r2SCAN gives Sc<sub>2</sub>TaNbO<sub>8</sub> (scandium tantalum niobium oxide) in P2 (uniaxially strained by -1.5% along [001]) an a of 4.855 Å, a lattice constant b of 5.712 Å, a cell length c of 5.037 Å, a density of 5.846 g cm⁻³, a nearest-neighbor distance averaged over all atoms of 1.946 Å and a smallest first-neighbour distance of oxygen of 1.877 Å.
PBE predicts that Ba2SrPBi in P4/mmm has an a of 4.497 Å, a cell length c of 9.719 Å, a density of 5.088 g cm⁻³ and a nearest-neighbor distance averaged over all atoms of 3.226 Å.